Calculations on the recoil ejection of HfF2 from the surface of m-HfO2(-111) surface, modified from bare by replacing O with 2 F (0.8 nm⁻²) (kick along the outward normal to the group HfF2 as a whole with ligands that it shared with its neighbours, which has 5 Hf-O and 3 F-Hf bonds to the surface and whose Hf lies 1.23 Å below the highest atom, 1.31 nm² cell at 0 K, one trajectory after a recoil of 21.24 eV, the departing fragment being the kicked atoms with any ligands that hung on them, less any that have broken away) with r2SCAN molecular dynamics yield a kinetic energy associated with the fragment's normal velocity at 129.7 fs of 2.51 eV, a kinetic energy associated with the fragment's normal velocity at 171.08 fs of 1.37 eV and a kinetic energy associated with the fragment's normal velocity at 222.78 fs of 0.96 eV.
With r2SCAN molecular dynamics, we obtain for the recoil ejection of GaCl from the surface of initially clean a-InGaZnO4 carrying 7.7 HCl per square nanometre (kick along the outward normal to the group GaCl as a whole with ligands that it shared with its neighbours, which has 3 Ga-O, 1 Ga-Cl and 1 Cl-Zn bonds to the surface and whose Ga lies 4.11 Å below the highest atom, 1.16 nm² cell at 0 K, one trajectory after a recoil of 12.54 eV, the departing fragment being the kicked atoms with any ligands that hung on them, less any that have broken away) (remark: may be off, as the trajectory didn't conserve energy well; a learned potential made the glass) a kinetic energy associated with the fragment's normal velocity at 111.8 fs of 1.99 eV, a kinetic energy associated with the fragment's normal velocity at 137.9 fs of 1.70 eV, a kinetic energy associated with the fragment's normal velocity at 172.87 fs of 0.80 eV, a kinetic energy associated with the fragment's normal velocity at 219.51 fs of 0.46 eV, a kinetic energy associated with the fragment's normal velocity at 272.73 fs of 0.33 eV and a kinetic energy associated with the fragment's normal velocity at 328.76 fs of 0.38 eV.